DFT results

Compound & Symmetry & Theory & Remark & Formation energy [eV per atom] \\
\hline
Ba$_{3}$SrTa$_{2}$O$_{9}$ & P$\bar{3}$m1 & GGA-PBE & - & -3.0 \\
BiSbTe$_{3}$ & P2/m & optB88-vdW & doubtful: it includes the strain energy of another functional's geometry & -0.2 \\
SnGeSb$_{4}$Te$_{5}$S$_{3}$ & Cm & SevenNet-0 (machine-learned potential) & doubtful: it includes the strain energy of another functional's geometry & -0.2 \\
Ge2Si3C3Sn2 & P3m1 & PET-MAD-S 1.6 (machine-learned potential) & - & 0.4 \\
GeSi$_{5}$ & Imm2 & GGA-PBE & - & 0.0 \\
WZrMo$_{2}$Se$_{8}$ & Pmm2 & GGA-PBE & doubtful: it includes the strain energy of another functional's geometry & -0.7 \\
Ti$_{2}$BC & P2$_{1}$/m & rev-vdW-DF2 & doubtful: it includes the strain energy of another functional's geometry & -0.8 \\
WIrO$_{4}$ & Cmmm & GGA-PBEsol & - & -1.4 \\